{"compound": "a single Bi adatom at a close-packed step of Ni(100)", "method": "r²SCAN+rVV10", "remark": "this method missed its lab check on metal adatoms", "adsorption energy at the step's foot, from the free atom (negative if bound) [eV]": -4.537}
{"compound": "a single Zr adatom at a close-packed step of Rh(100)", "method": "DFT (PBEsol)", "remark": "the same calculation in r2SCAN+rVV10 missed its lab check on metal adatoms", "adsorption energy at the step's foot, from the free atom (negative if bound) [eV]": -9.313}
{"compound": "single Rh adatom at a close-packed step of Al(100)", "method": "r²SCAN+rVV10", "remark": "this method missed its lab check on metal adatoms; the adatom is metastable, as it's lower once it enters or rearranges the surface", "adsorption energy at the step's foot, from the free atom (negative if bound) [eV]": -6.758}
{"compound": "single Sb adatom at a close-packed step of W(110)", "method": "RPBE", "remark": "not checked against measurements", "adsorption energy at the step's foot, from the free atom (negative if bound) [eV]": -4.476}
{"compound": "adsorbed Sn monomer at a type-B step (triangular microfacet) on Pd(111)", "method": "r²SCAN+rVV10", "remark": "this method missed its lab check on metal adatoms; the slab's magnetism may be an artefact", "adsorption energy at the step's foot, from the free atom (negative if bound) [eV]": -5.875}
{"compound": "single Cu adatom at a square-microfacet (A-type) step on the Re(0001) surface", "method": "RPBE", "remark": "the same calculation in r2SCAN+rVV10 missed its lab check on metal adatoms", "adsorption energy at the step's foot, from the free atom (negative if bound) [eV]": -3.478}
{"compound": "a single Zn adatom at an A step (with a square microfacet) of Cu(111)", "method": "RPBE", "remark": "the same calculation in r2SCAN+rVV10 missed its lab check on metal adatoms", "adsorption energy at the step's foot, from the free atom (negative if bound) [eV]": -1.086}
{"compound": "single Co adatom at a square-microfacet (A-type) step on the Ir(111) surface", "method": "DFT (PBEsol)", "remark": "the same calculation in r2SCAN+rVV10 missed its lab check on metal adatoms", "adsorption energy at the step's foot, from the free atom (negative if bound) [eV]": -5.882}
{"compound": "single Fe adatom at a square-microfacet (A-type) step on the Pt(111) surface", "method": "r²SCAN+rVV10", "remark": "this method missed its lab check on metal adatoms; the slab's magnetism may be an artefact", "adsorption energy at the step's foot, from the free atom (negative if bound) [eV]": -5.618}
{"compound": "adsorbed Sb monomer at a type-B step (triangular microfacet) on Ru(0001)", "method": "r²SCAN+rVV10", "remark": "not checked against measurements; the slab's magnetism may be an artefact", "adsorption energy at the step's foot, from the free atom (negative if bound) [eV]": -5.341}
{"compound": "single Pt adatom at a close-packed step of V(110)", "method": "r²SCAN+rVV10", "remark": "this method missed its lab check on metal adatoms", "adsorption energy at the step's foot, from the free atom (negative if bound) [eV]": -7.615}
{"compound": "single Zr adatom at a close-packed step of Mo(110)", "method": "r²SCAN+rVV10", "remark": "this method missed its lab check on metal adatoms; the slab's magnetism may be an artefact", "adsorption energy at the step's foot, from the free atom (negative if bound) [eV]": -6.875}
{"compound": "single Ni adatom at a close-packed step of fcc Co(100)", "method": "r²SCAN+rVV10", "remark": "this method missed its lab check on metal adatoms", "adsorption energy at the step's foot, from the free atom (negative if bound) [eV]": -4.493}
{"compound": "single Bi adatom at a close-packed step of Nb(110)", "method": "RPBE", "remark": "the same calculation in r2SCAN+rVV10 missed its lab check on metal adatoms; the slab's magnetism may be an artefact", "adsorption energy at the step's foot, from the free atom (negative if bound) [eV]": -4.163}
{"compound": "adsorbed Ru monomer at a type-B step (triangular microfacet) on Au(111)", "method": "DFT (PBEsol)", "remark": "the same calculation in r2SCAN+rVV10 missed its lab check on metal adatoms; the adatom is metastable, as it's lower once it enters or rearranges the surface", "adsorption energy at the step's foot, from the free atom (negative if bound) [eV]": -4.777}
{"compound": "adsorbed Ru monomer at a type-B step (triangular microfacet) on Hf(0001)", "method": "DFT (PBEsol)", "remark": "the same calculation in r2SCAN+rVV10 missed its lab check on metal adatoms; the adatom is metastable, as it's lower once it enters or rearranges the surface", "adsorption energy at the step's foot, from the free atom (negative if bound) [eV]": -8.417}
{"compound": "single Ti adatom at a square-microfacet (A-type) step on the Mg(0001) surface", "method": "RPBE", "remark": "the same calculation in r2SCAN+rVV10 missed its lab check on metal adatoms; the adatom is metastable, as it's lower once it enters or rearranges the surface", "adsorption energy at the step's foot, from the free atom (negative if bound) [eV]": -2.769}
{"compound": "single Bi adatom at a square-microfacet (A-type) step on the Zn(0001) surface", "method": "DFT (PBEsol)", "remark": "the same calculation in r2SCAN+rVV10 missed its lab check on metal adatoms", "adsorption energy at the step's foot, from the free atom (negative if bound) [eV]": -3.372}